DFT results

RPBE//r2SCAN+rVV10 predicts that the reaction H(g) → H(surface) on 4H-SiC(11-20), clean before adsorbing 7.5 H nm⁻² (surface area of 1.07 nm² per cell) (remark: r2SCAN+rVV10 missed its lab check on metals) has a mean reaction energy (from zero up to this coverage) of -3.39 eV. r2SCAN+rVV10 predicts that the reaction HI(g) → I(surface) + 1/2 H2(g) on initially bare Ge(100), with buckled dimers (p(2×2)), after adsorbing 3.1 I per nm² (1.28 nm² cell) (remark: this method missed its lab check on metals) has a mean reaction energy (from zero up to this coverage) of -1.64 eV. rev-vdW-DF2//r2SCAN+rVV10 gives the reaction N(surface) + 3 HBr(g) → 3 Br(surface) + NH3(g) on initially pristine (10-10) surface of β-Si3N4 in which 3.0 nitrogen atoms per nm² have each been exchanged for 3 Br (surface area of 1.32 nm² per cell) (remark: not checked against measurements; a rebuilt layer, which a real surface needn't reach; this coverage is unstable against its neighbours, or a lower structure was missed) a mean reaction energy (from zero up to this coverage) of -3.61 eV and a mean reaction energy (from 2.3 per nm² up to this coverage) of -0.81 eV. r2SCAN+rVV10 gives the reaction OH(surface) + HCl(g) → Cl(surface) + H2O(g) on α-quartz SiO2(0001) with 9.7 geminal silanols per nm², after replacing 9.7 OH per nm² by Cl (surface area of 1.44 nm² per cell) (remark: not checked against measurements; a rebuilt layer, which a real surface needn't reach) a mean reaction energy (from zero up to this coverage) of 0.48 eV and a mean reaction energy (from 6.3 per nm² up to this coverage) of 0.52 eV. r2SCAN+rVV10 predicts that the reaction H(g) → H(surface) on Rh(100) surface carrying 7.0 adsorbed hydrogen atoms per nm², with no termination before adsorption (surface area of 1.15 nm² per cell) (remark: this method missed its lab check; its electronic state is in doubt) has a mean reaction energy (from zero up to this coverage) of -2.98 eV. rev-vdW-DF2//r2SCAN+rVV10 predicts that the reaction 2 N(surface) + 3 H2O(g) → 3 O(surface) + 2 NH3(g) on initially bare GaN(10-10), after replacing 2 N by 3 O at 4.1 places per nm² (0.99 nm² cell) (remark: not checked against measurements) has a mean reaction energy (from zero up to this coverage) of -2.74 eV and a mean reaction energy (from 3.0 per nm² up to this coverage) of -2.40 eV.